Calculated properties

Calculations on a Bi atom occupying a Hf lattice site in tetragonal hafnia with HSE06 (remark: spin-orbit coupling matters here, and is left out; the host's gap may be too narrow; this method missed its lab check) yield a (+1/−1) thermodynamic transition level above the valence band edge of 2.14 eV and a (+1/−1) thermodynamic transition level below the conduction band edge of 4.17 eV.